- clean Si(001)-2×1, band of the wag of BH2 bonded to two Ge (one mode per cell) at the reacting site after the step BH3(g) → BH2* + H* (at the two atoms of one dimer (bare Ge and bare Ge)), 2.4 nm² cell: DFT (PBEsol) (remark: not checked against measurements; the product may have lower forms; rough, from few k-points) sum of the two in-plane components of the infrared intensity per cell 16 km/mol
- Q³ α-cristobalite SiO2(101) surface (4.9 SiOH nm⁻²), band of the bend of CH bonded to two C and Hf (the highest in wavenumber of 5 such; 2 modes per cell) at the reacting site after the step O-H* + Hf(MeCp)2Me(OMe) → O-Hf(MeCp)2(OMe)* + CH4, 1.6 nm² surface cell: DFT (PBEsol) (remark: not checked against measurements; the product may have lower forms; rough, from few k-points) sum of the two in-plane components of the infrared intensity per cell 3.8 km/mol
- β-Si3N4(0001) with 6.0 NH2 and 6.0 NH per nm², band of the twist of NH2 bonded to two Si (mixed with the Mo-N stretch of N bonded to Mo and Si; Si-N stretch of N bonded to Mo and Si; the lower in wavenumber of 2 such; one mode per cell) at the reacting site after the step N-MoF5* + NH3 → N-MoF4(NH2)* + HF (earlier: MoF6 binds at N-H and loses F as HF; one surface proton had also moved), 1.5 nm² cell: rev-vdW-DF2 (remark: not checked against measurements; the product may have lower forms) out-of-plane IR intensity per cell 170 km/mol
- 4H-SiC(0001), with one H on each top Si atom, band of the umbrella of CH3 bonded to Si (3 modes per cell) at the reacting site after the step Si-H* + SiMe3(NMe2) → Si-SiMe3* + HNMe2, 1.0 nm² cell: DFT (PBEsol) (remark: not checked against measurements; the product may have lower forms; rough, from few k-points) sum of the two in-plane components of the infrared intensity per cell 18 km/mol
- hydroxylated α-Al2O3(0001) slab bearing 15.3 bridging OH per square nanometer of surface, band of the O-H stretch of weakly hydrogen-bonded OH bonded to two Al and Mo (one mode per cell) at the reacting site after the step O-H* + O-MoF5* → (O)2MoF4* + HF (earlier: MoF6 binds at O-H and loses F as HF), 1.4 nm² surface cell: DFT (PBEsol) (remark: not checked against measurements; the product may have lower forms; rough, from few k-points) sum of the two in-plane components of the infrared intensity per cell 420 km/mol
- Co(0001) (clean), band of the antisymmetric deformation of CH3 bonded to C (2 modes per cell) at the reacting site after the step EtSH → SEt* + H* (EtSH dissociates at a bond to H), 0.8 nm² surface cell: r²SCAN+rVV10 (remark: not checked against measurements; the product may have lower forms) out-of-plane IR intensity per cell 1.6 km/mol
- dimerized Ge(100)-(2×1) slab with one Ge–OH and one Ge–H bond per dimer (all Ge–OH on the same side of the row), band of the rock of CH3 bonded to C (mixed with the rock of CH2 bonded to C and N; the 3rd highest in wavenumber of 3 such; one mode per cell) at the reacting site after the step O-H* + Hf(NEtMe)4 → O-Hf(NEtMe)3* + HNEtMe, 1.3 nm² surface cell: DFT (PBEsol) (remark: not checked against measurements; the product may have lower forms; rough, from few k-points) sum of the two in-plane components of the infrared intensity per cell 2.4 km/mol
- hydroxylated (-111)-oriented monoclinic HfO2 surface with 2.3 × 10¹⁴ terminal and 2.3 × 10¹⁴ bridging OH per cm², band of the Hf-O stretch of OH bonded to Hf (mixed with the torsion of OH bonded to Hf; one mode per cell) at the reacting site before the step OH* + CF3COOH → O2CCF3* + H2O, 1.3 nm² surface cell: DFT (PBEsol) (remark: not checked against measurements) out-of-plane IR intensity per cell 29 km/mol